With transition-state theory on HSE06-D3(BJ)//r2SCAN+rVV10, we obtain for the etch step (*Ge)3GeBr + H2O(g) → (*Ge)2GeBr(OH) + *GeH (H2O breaking the Ge-Ge back bond) on Ge(111) whose top-layer Ge atoms each carry one Br (1.25 nm² supercell) (remark: r2SCAN+rVV10 missed its lab check on barriers) a log10 of the rate of crossing the barrier in s⁻¹ (from the gas at 1 Torr, per free site, 25 °C) of -42.4, a log10 of the rate of crossing the barrier in s⁻¹ (from the gas at 1 Torr, per free site, 250 °C) of -23.3, a log10 of the rate of crossing the barrier in s⁻¹ (from the gas at 1 Torr, per free site, 600 °C) of -13.0 and a log10 of the rate constant of crossing the barrier in s⁻¹ (from the adsorbed state, 25 °C) of -35.7. Calculations on the reaction O-Co(C5H5)* + NH3 → O-Co(NH2)* + CpH (co-reactant's ligand exchange; following O-H* + CoCp2 → O-Co(C5H5)* + CpH; the grafted Co is bonded to one O and one OH of the surface) on low-cristobalite SiO$_2$(101) with 4.9 single silanol groups per square nanometre (1.63 nm² supercell) with transition-state theory on r2SCAN+rVV10 (remark: this method missed its lab check on barriers; a spin crossing wasn't calculated; its electronic state is in doubt; the products lie above the transition state; the reference surface isn't in its lowest form) yield a log10 of the rate of crossing the barrier in s⁻¹ (from the gas at 1 Torr, per free site, 400 °C) of -1.7.